* H2O on freestanding 1L-MoS2, adsorbed as the whole molecule, 0.72 per square nanometre: RPA+rSE@PBEsol//r2SCAN+rVV10 (remark: not checked against measurements; probably bound too strongly, as single excitations are large) adsorption energy (negative if bound) -0.14 eV